Calculated properties

Task: estimate the DFT-HSE06 result for interstitial H in amorphous In-Ga-Zn oxide (In:Ga:Zn = 4:2:3) (mean over 5 sites with 1 In + 1 Zn around the site) (remark: a learned potential made the glass; probably too shallow; leaves out levels buried in the valence band).
Answer: occupied Kohn–Sham level of H with respect to the conduction-band bottom at charge -1 -1.77 eV

Task: estimate the DFT-HSE06 result for interstitial hydrogen in amorphous InGaZnO₄ quenched at 3 K/ps (averaged over 3 sites with neighbourhood 1 In + 2 Zn) (remark: a learned potential made the glass; probably too shallow; leaves out levels buried in the valence band).
Answer: occupied Kohn–Sham level of H with respect to the conduction-band bottom at charge -1 -1.97 eV

Q: What does DFT-HSE06 give for H_i defect in amorphous In-Ga-Zn oxide, cation ratio In:Ga:Zn = 3:2:1 (mean of the values at the individual sites) (remark: a learned potential made the glass; probably too shallow; leaves out levels buried in the valence band, so may be too shallow)?
A: The occupied Kohn–Sham level of H with respect to the conduction-band bottom at charge -1 is -1.93 eV.

Task: estimate the DFT-HSE06 result for H_i defect in amorphous In-Ga-Zn oxide, cation ratio In:Ga:Zn = 2:3:1 (averaged over 6 sites with neighbourhood 1 In + 1 Ga) (remark: a learned potential made the glass; probably too shallow; leaves out levels buried in the valence band).
Answer: occupied Kohn–Sham level of H with respect to the conduction-band bottom at charge -1 -2.24 eV

Task: estimate the DD-PBE0 result for H_i defect in amorphous In-Ga-Zn oxide, cation ratio In:Ga:Zn = 1:1:4 (mean of the values at the individual sites) (remark: a learned potential made the glass; leaves out levels buried in the valence band, so may be too shallow).
Answer: occupied Kohn–Sham level of H with respect to the conduction-band bottom at charge -1 -2.87 eV

Q: What does DD-PBE0 give for H_i defect in amorphous In-Ga-Zn oxide, cation ratio In:Ga:Zn = 4:1:1 (mean of the values at the individual sites) (remark: a learned potential made the glass; leaves out levels buried in the valence band, so may be too shallow)?
A: The occupied Kohn–Sham level of H with respect to the conduction-band bottom at charge -1 is -2.48 eV.

Q: What does DD-PBE0 give for H_i defect in amorphous In-Ga-Zn oxide, cation ratio In:Ga:Zn = 1:1:2 (mean of the values at the individual sites) (remark: a learned potential made the glass; leaves out levels buried in the valence band, so may be too shallow)?
A: The occupied Kohn–Sham level of H with respect to the conduction-band bottom at charge -1 is -2.95 eV.

Q: What does DFT-HSE06 give for H_i defect in amorphous In-Ga-Zn oxide, cation ratio In:Ga:Zn = 2:2:1 (mean of the values at the individual sites) (remark: a learned potential made the glass; probably too shallow; leaves out levels buried in the valence band, so may be too shallow)?
A: The occupied Kohn–Sham level of H with respect to the conduction-band bottom at charge -1 is -2.00 eV.

Q: What does HISS give for interstitial H in amorphous In-Zn-O with an In/Zn atomic ratio of 1/5 (mean of the values at the individual sites) (remark: a learned potential made the glass; leaves out levels buried in the valence band, so may be too shallow)?
A: The occupied Kohn–Sham level of H with respect to the conduction-band bottom at charge -1 is -2.43 eV.

Task: estimate the HISS result for interstitial H in amorphous In-Zn-O with an In/Zn atomic ratio of 1/1 (mean of the values at the individual sites) (remark: a learned potential made the glass; leaves out levels buried in the valence band, so may be too shallow; some of its traps are shallow in r2SCAN, and may ionise in a larger cell).
Answer: occupied Kohn–Sham level of H with respect to the conduction-band bottom at charge -1 -2.31 eV

Task: estimate the DD-PBE0 result for a-Ga₂O₃ with interstitial H (mean of the values at the individual sites) (remark: a learned potential made the glass; leaves out levels buried in the valence band, so may be too shallow).
Answer: occupied Kohn–Sham level of H with respect to the conduction-band bottom at charge -1 -4.24 eV

Task: estimate the DFT-HSE06 result for interstitial H in amorphous Ga-Zn-O with an Ga/Zn atomic ratio of 1/5 (3-site average, 1 Zn around the site) (remark: a learned potential made the glass; probably too shallow; leaves out levels buried in the valence band).
Answer: occupied Kohn–Sham level of H with respect to the conduction-band bottom at charge -1 -2.28 eV